bare β-Si3N4(0001), surface Si atom (bonded to 3 N and H; 0.3 Å below the adsorbate-free surface's top heavy atom) beside intact adsorbed Si2H6, coverage 0.67 per nm² by r2SCAN+rVV10 (remark: the surface is metastable, as it has a lower form; at best metastable, as a reacted form is lower) => shortest Si-N bond distance 1.61 Å, d_max(Si–N) 1.78 Å, Si–H bond length 1.65 Å